Calculated properties

formula & system & functional & remark & result \\
\hline
4H-carborundum & chromium-on-silicon substitution (Cr$_\text{Si}$), Si_k site, net magnetic moment 2 μB when the charge is 0 and 3 μB when it is -1 & DFT-HSE06 & such energies were too low in their lab check & vertical optical emission energy, conduction band to defect, charge 0 before capture 0.39 eV; E$_{abs}$ for electron photoemission to the conduction band from q = -1 (vertical) 1.18 eV; vertical optical emission energy, defect to valence band, charge -1 before capture 1.96 eV; vertical photoionisation energy for hole release from charge state 0 2.75 eV \\
the reaction NO* → N* + O* on Ni/Si-terminated NiSi(010) (axes b < a < c) & - & RPBE//rev-vdW-DF2 & not checked against measurements & ΔE$_r$ (each adsorbed species calculated separately) -2.95 eV \\
H-transfer step from adsorbed AlHCl2 to the Ir(111) surface, AlHCl2* → AlCl2* + H* & - & rev-vdW-DF2 & this method puts whole depositions too far uphill; a bond is so stretched that an adsorbate may be little more than its pieces & ΔE$_r$ (each adsorbed species calculated separately) 0.09 eV \\
amorphous InGaZnO4 of low density (4.75 g/cm³) & O atom (bonded to 1 In and 2 Ga at 1.81 to 2.22 Å), defect-free, quenched sample 2 & DFT-r2SCAN & such values missed their lab check; a learned potential made the glass & ¹⁷O quadrupolar coupling constant C_Q 5.42 MHz; EFG tensor asymmetry 0.56 \\
atomic H adsorbed on Rh(111) precovered with 2.5 (EtCp) per nm² & 1.57 nm² cell & RPBE//rev-vdW-DF2 & the same calculation in rev-vdW-DF2 missed its lab check on clean surfaces & formation energy E$_f$ with respect to gaseous H$_2$ -0.22 eV \\
O-site N in amorphous In-Ga mixed oxide ([In]:[Ga] = 1:2) & O site with d(O–Ga) = 1.78 Å and d(O–In) = 2.05, 2.12 Å in the defect-free cell, ε$_F$ at CBM, μ = ½E(N$_2$) and ½E(O$_2$) & DFT-HSE06 & a learned potential made the glass; not checked against measurements, and a related check on crystals missed; a single hole may be bound too weakly; one site in one model & formation energy in charge state 0 4.68 eV \\
amorphous GaZnO_x (Ga/Zn = 1/1) & Ga atom (neighbours O at 1.84, 1.92, 1.98 and 2.12 Å; nearest metal Zn at 2.67 Å; 1.59 Å from the defect) at an O vacancy (charge +1; the missing O was bonded to 1 Ga and 2 Zn; nearest metals Ga at 1.6 Å, Zn at 1.6 Å, Zn at 2.5 Å, Ga at 3.3 Å and Ga at 3.3 Å) & HSE06 on r2SCAN geometries & a learned potential made the glass; this form is never the stable one in HSE06 & s-like net spin within the atom's PAW radius 0.071 electrons; on-site p spin magnetisation within the PAW radius 0.069 electrons; net spin of d character in the atom's projector augmented-wave sphere 0.015 electrons \\
the gas-phase dissociative ionization e⁻ + SeHBr → SeBr⁺ + H + 2 e⁻ & - & ωB97M-V//ωB97X-D3(BJ) & not checked against measurements & thermochemical threshold at 0 K 12.08 eV \\
single H2O inserted into amorphous In-Ga-Zn oxide (10:1:1 cation ratio) as an intact molecule or an OH pair & at a site beside a void where it rests at charge 0 as two hydroxyls, with O bonded to In at 2.26 Å, In at 2.32 Å, In at 2.33 Å, and O bonded to In at 2.15 Å, In at 2.18 Å & DD-PBE0 & a learned potential made the glass; not checked against measurements, and a related check on crystals missed; one site in one model & energy change on splitting the molecule into two hydroxyl groups -0.76 eV \\
Ru(0001) (clean surface) & reaction Hf(MeCp)2Me(OMe) → Hf(MeCp)2(OMe)* + Me* (Hf(MeCp)2Me(OMe) = methoxo(methyl)bis(methylcyclopentadienyl)hafnium) at a full inhibitor layer of trimethoxy(propyl)silane (bound by Si(nPr)(OMe)3 → SiC6H15O3* + ½ H2; 1.9 per nm²), 1.57 nm² periodic slab model & r2SCAN+rVV10 & not checked against measurements; an unconfirmed saddle & E$_{TS}$ relative to the separated reactants 1.44 eV; activation energy E$_a$ referenced to the adsorbed state 2.25 eV; transition-state energy difference between the inhibited and uninhibited surfaces (inhibited − uninhibited, each at its best site) 3.15 eV \\
GaMe3 adsorbed on bare C54-TiSi2(001) & coverage 0.64 per nm², reacted: split into GaC2H6 (on Si and Ti) and CH3 (on Si and Ti), 1 Ga-C bond opened & rev-vdW-DF2 & not checked against measurements; the thin slab distorts; the surface is metastable, as it has a lower form; other products may be lower & E$_{ads}$ for reactive adsorption from the gas phase (negative if exothermic) -2.08 eV \\
amorphous multicomponent oxide with In, Ga and Zn cations in a mole ratio of 5:1:3 & In atom (with a share of the trapped electrons; neighbours O at 2.15, 2.15, 2.22 and 2.28 Å; nearest metal Ga at 2.67 Å; 2.69 Å from the defect) at interstitial H (charge -1; as a hydroxyl; nearest metals Ga at 2.4 Å, In at 2.4 Å, In at 2.7 Å, Ga at 2.9 Å and In at 2.9 Å) & LAK on r2SCAN geometries & such values missed their lab check, which had only other elements; a learned potential made the glass; the structure isn't a minimum in HSE06; metals trap two of the electrons, and in HSE06 such forms are almost never as stable as charge +1; includes a lasting rearrangement of the glass & nuclear quadrupole interaction constant C_Q(¹¹⁵In) -305 MHz; EFG tensor asymmetry 0.55 \\